Simulation summary

rev-vdW-DF2 predicts that Al(N(CH3)2)3 on the Al/Ru-terminated RuAl(110) surface has a d(Al_ads–Ru_surf), shortest of 2.66 angstrom, a shortest adsorbate-surface Al-Al bond length of 2.73 angstrom, a d(N_ads–Ru_surf), shortest of 2.27 angstrom, a d(H_ads–Ru_surf), shortest of 2.00 angstrom, a largest Al-N bond length inside the adsorbate of 1.93 angstrom and a largest C-N bond length inside the adsorbate of 1.48 angstrom.